diamond cubic Si [Fd-3m], Se–Sn complex (Se_Si–Sn_Si), spin state with total moment 1 μB for defect charge +1 and 0 μB for defect charge 0 / HISS (remark: such barriers missed their lab check, and real ones can be far lower) / Marcus capture barrier (electron capture at charge +1) 0.43 eV